Calculations on Ag substituting for Zn in ZnSiSb2 (R3m) (1 in 7) with r²SCAN+SOC yield a density of states within about 0.4 eV of the Fermi level of 0.233 states/eV per atom.
With r²SCAN+rVV10, we obtain for the Pb_Bi defect in Cu₁₂AlZnBi₂ (P6̄m2) (16.7% Pb-doped) a density of states within about 0.4 eV of the Fermi level of 0.281 states/eV per atom.